Simulation summary

Compound & System & Method & Remark & Result \\
\hline
oxygen vacancy located in the (11-20) 180° domain wall of wurtzite-structure ZnO & (11-20) armchair IDB, defect in the +2 charge state, 116 Å² of wall per defect, wall constrained to stay flat while moving & LDA on r2SCAN+rVV10 geometries & not checked against measurements; uncorrected for its images' field, which can attract the wall & energy barrier for the DW to step through the point defect, easy direction of motion 0.729 eV; energy barrier for the DW to step through the point defect, hard direction of motion 0.729 eV; largest overall uphill energy for the domain wall to get past the defect, easier of the two directions 1.235 eV; overall activation energy for the domain wall to cross the defect, harder direction 1.235 eV \\
H in place of O at the 180° domain wall on (010) in polar orthorhombic (Pca21) Hf0.5Zr0.5O2 & with the tetragonal pattern kept and the polar layers in register, cations ordered in planes that alternate along c, charge +1, defect at (0.25, 0.75, 0.25) of the non-polar parent's cell, 3-fold O site, one defect per 53 Å² of wall, wall moving with oxygen staying in its cation tetrahedron & HSE06 on r2SCAN+rVV10 geometries & not checked against measurements; uncorrected for its images' field, which can attract the wall & energy barrier for the DW to step through the point defect, easy direction of motion 0.055 eV; energy barrier for the DW to step through the point defect, hard direction of motion 0.070 eV; largest overall uphill energy for the domain wall to get past the defect, easier of the two directions 0.191 eV; overall activation energy for the domain wall to cross the defect, harder direction 0.204 eV \\
Na in place of Ba at the 180° domain wall on (100) in tetragonal BaTiO3 & with a and b clamped to SrTiO3, charge -1, defect at (0, 0, 0) of the non-polar parent's cell, one defect per 65 Å² of wall, wall moving held flat & LDA on r2SCAN+rVV10 geometries & not checked against measurements; the defect partly reverses its neighbours; uncorrected for its images' field, which can attract the wall; may not be converged with the cell's length & energy barrier for the DW to step through the point defect, easy direction of motion 0.376 eV; energy barrier for the DW to step through the point defect, hard direction of motion 0.431 eV; largest overall uphill energy for the domain wall to get past the defect, easier of the two directions 0.432 eV; overall activation energy for the domain wall to cross the defect, harder direction 0.433 eV \\
missing O atom at the (010) 180° domain wall of ferroelectric orthorhombic HfO2 (space group Pca2₁) & locally Pbca boundary, tetragonal motif reversed, polar layers not offset, defect with charge 0 at (0.25, 0.75, 0.25) in the paraelectric parent cell, O site in 3-fold coordination, 53 Å² of boundary per defect, boundary motion via O ions crossing the metal-atom plane & LDA on r2SCAN+rVV10 geometries & not checked against measurements & energy barrier for the DW to step through the point defect, easy direction of motion 0.729 eV; energy barrier for the DW to step through the point defect, hard direction of motion 0.791 eV; largest overall uphill energy for the domain wall to get past the defect, easier of the two directions 0.884 eV; overall activation energy for the domain wall to cross the defect, harder direction 0.899 eV; total barrier to moving the same area of domain wall with no defect present 0.840 eV \\
S_N at the 180° (10-10) domain wall in wurtzite AlN & IDB* zigzag inversion boundary, net charge +1 on the defect, defect density on the wall 1 per 93 Å², wall moving as a whole flat front & r2SCAN+rVV10 & not checked against measurements; uncorrected for its images' field, which can attract the wall & energy barrier for the DW to step through the point defect, easy direction of motion 3.453 eV; energy barrier for the DW to step through the point defect, hard direction of motion 3.636 eV; largest overall uphill energy for the domain wall to get past the defect, easier of the two directions 3.700 eV; overall activation energy for the domain wall to cross the defect, harder direction 3.779 eV \\
C_N at the 180° (21-30) domain wall in wurtzite AlN & IDB*, 1 kink/2½ cells, kinks shift with the DW step, ε_biaxial = +2% ⊥ polar axis, q = -1, 1 defect/82 Å² of DW & HSE06 on r2SCAN+rVV10 geometries & not checked against measurements; uncorrected for its images' field, which can attract the wall & energy barrier for the DW to step through the point defect, easy direction of motion 0.668 eV; energy barrier for the DW to step through the point defect, hard direction of motion 0.669 eV; largest overall uphill energy for the domain wall to get past the defect, easier of the two directions 0.849 eV; overall activation energy for the domain wall to cross the defect, harder direction 0.861 eV \\
t-PbTiO3 with V_O at the 180° DW on (100) & a and b locked to those of SrTiO3, defect with q = +2 at (0.5, 0.5, 0) (non-polar parent cell, fractional), A_wall = 65 Å² per defect, flat-wall switching path & PBEsol on r2SCAN+rVV10 geometries & not checked against measurements; the defect partly reverses its neighbours; uncorrected for its images' field, which can attract the wall & energy barrier for the DW to step through the point defect, easy direction of motion 0.193 eV; energy barrier for the DW to step through the point defect, hard direction of motion 0.193 eV; largest overall uphill energy for the domain wall to get past the defect, easier of the two directions 0.539 eV; overall activation energy for the domain wall to cross the defect, harder direction 0.541 eV \\
La_Hf–V_O pair at the 180° domain wall lying in the (010) plane of the polar o-phase (Pca2₁) of HfO2 & opposite sign of tetragonal distortion in the two domains, no polar-layer offset, local Pbca structure, defect of charge +1 at fractional coordinates (0, 0, 0) and (-0.25, -0.25, -0.25) of the paraelectric parent, 3-coordinated oxygen site, wall area 53 Å² per defect, oxygen crosses the cation plane as the wall moves & PBEsol on r2SCAN+rVV10 geometries & not checked against measurements; the defect changes its form as the wall passes; a layer can be half reversed, so the wall's places are only nominal; uncorrected for its images' field, which can attract the wall & energy barrier for the DW to step through the point defect, easy direction of motion 0.661 eV; energy barrier for the DW to step through the point defect, hard direction of motion 1.728 eV; largest overall uphill energy for the domain wall to get past the defect, easier of the two directions 0.908 eV; overall activation energy for the domain wall to cross the defect, harder direction 1.955 eV \\
Ca in place of Ga at the 180° domain wall on (10-10) in wurtzite GaN & the zigzag inversion boundary IDB*, charge -1, one defect per 99 Å² of wall, wall moving held flat & PBEsol on r2SCAN+rVV10 geometries & not checked against measurements; uncorrected for its images' field, which can attract the wall & energy barrier for the DW to step through the point defect, easy direction of motion 3.235 eV; energy barrier for the DW to step through the point defect, hard direction of motion 3.599 eV; largest overall uphill energy for the domain wall to get past the defect, easier of the two directions 3.568 eV; overall activation energy for the domain wall to cross the defect, harder direction 3.599 eV \\
Li in place of Zn at the 180° domain wall on (21-30) in wurtzite ZnO & an IDB* with a kink every 2½ cells, whose step moves those kinks, charge -1, one defect per 89 Å² of wall & r2SCAN on r2SCAN+rVV10 geometries & not checked against measurements; uncorrected for its images' field, which can attract the wall & energy barrier for the DW to step through the point defect, easy direction of motion 0.452 eV; energy barrier for the DW to step through the point defect, hard direction of motion 0.452 eV; largest overall uphill energy for the domain wall to get past the defect, easier of the two directions 0.544 eV; overall activation energy for the domain wall to cross the defect, harder direction 0.574 eV \\
t-BaTiO3 with V_Ba at the 180° DW on (100) & a and b locked to those of SrTiO3, defect with q = -2 at (0, 0, 0) (non-polar parent cell, fractional), A_wall = 65 Å² per defect, flat-wall switching path & PBEsol on r2SCAN+rVV10 geometries & not checked against measurements; uncorrected for its images' field, which can attract the wall & energy barrier for the DW to step through the point defect, easy direction of motion 0.376 eV; energy barrier for the DW to step through the point defect, hard direction of motion 0.392 eV; largest overall uphill energy for the domain wall to get past the defect, easier of the two directions 0.392 eV; overall activation energy for the domain wall to cross the defect, harder direction 0.392 eV \\
Y in place of Hf paired with a vacancy of O at the 180° domain wall on (010) in polar orthorhombic (Pca21) Hf0.5Zr0.5O2 & with the tetragonal pattern reversed and the polar layers in register, which is locally Pbca, cations ordered in planes that alternate along c, charge +1, defect at (0, 0, 0) and (0.25, -0.25, 0.25) of the non-polar parent's cell, 3-fold O site, one defect per 53 Å² of wall, wall moving with oxygen crossing the cation plane & r2SCAN+rVV10 & not checked against measurements; uncorrected for its images' field, which can attract the wall & energy barrier for the DW to step through the point defect, easy direction of motion 0.907 eV; energy barrier for the DW to step through the point defect, hard direction of motion 1.021 eV; largest overall uphill energy for the domain wall to get past the defect, easier of the two directions 0.989 eV; overall activation energy for the domain wall to cross the defect, harder direction 1.021 eV \\
Ti on the Hf sublattice at the 180° domain boundary on (100) in polar orthorhombic HfO2 (Pca2_1, No. 29) & tetragonal mode preserved across the wall, polar layers in registry, charge state 0, defect at (0, 0, 0) in the nonpolar parent cell, one defect per 51 Å² of wall, wall motion with O remaining inside its cation tetrahedron & PBEsol on r2SCAN+rVV10 geometries & not checked against measurements; the fixed cell favours places midway through a step; depends on the cell's width & energy barrier for the DW to step through the point defect, easy direction of motion 0.331 eV; energy barrier for the DW to step through the point defect, hard direction of motion 0.332 eV; largest overall uphill energy for the domain wall to get past the defect, easier of the two directions 0.441 eV; overall activation energy for the domain wall to cross the defect, harder direction 0.442 eV \\
Si_Hf–V_O pair at the 180° domain wall lying in the (010) plane of the polar o-phase (Pca2₁) of Hf0.5Zr0.5O2 & cations ordered in alternating (001) layers, Pbca-type wall reversing the tetragonal pattern but keeping polar-layer registry, q = 0 complex involving a 3-coordinate O site, at (0, 0, 0) and (0.25, -0.25, -0.25) in the paraelectric parent cell, one per 53 Å² of wall, switching path with O going through the cation plane & PBEsol on r2SCAN+rVV10 geometries & not checked against measurements; the defect partly reverses its neighbours; a lower path may be missing; an upper bound & energy barrier for the DW to step through the point defect, easy direction of motion 0.338 eV; energy barrier for the DW to step through the point defect, hard direction of motion 0.856 eV; largest overall uphill energy for the domain wall to get past the defect, easier of the two directions 1.492 eV; overall activation energy for the domain wall to cross the defect, harder direction 1.542 eV \\
interstitial proton attached to O at the 180° domain wall lying in the (100) plane of the polar o-phase (Pca2₁) of HfO2 & DW type: tetragonal pattern conserved with no polar-layer offset, charge: +1, defect position in nonpolar parent cell: (0.25, 0.75, 0.25), site: 3-fold O, DW area per defect: 51 Å², DW motion: O stays in its cation tetrahedron & r2SCAN+rVV10 & not checked against measurements; the fixed cell favours places midway through a step; depends on the cell's width; a lower path may be missing; uncorrected for its images' field, which can attract the wall & energy barrier for the DW to step through the point defect, easy direction of motion 0.640 eV; energy barrier for the DW to step through the point defect, hard direction of motion 0.693 eV; largest overall uphill energy for the domain wall to get past the defect, easier of the two directions 0.725 eV; overall activation energy for the domain wall to cross the defect, harder direction 0.737 eV \\
interstitial proton bonded to oxygen at a (21-30)-oriented 180° domain wall of wurtzite ZnO & IDB* wall with one kink per 2.5 unit cells, moving by kink propagation, q = +1, wall area per defect 89 Å² & PBEsol on r2SCAN+rVV10 geometries & not checked against measurements; the defect partly reverses its neighbours; uncorrected for its images' field, which can attract the wall & energy barrier for the DW to step through the point defect, easy direction of motion 0.597 eV; energy barrier for the DW to step through the point defect, hard direction of motion 0.597 eV; largest overall uphill energy for the domain wall to get past the defect, easier of the two directions 0.842 eV; overall activation energy for the domain wall to cross the defect, harder direction 0.882 eV \\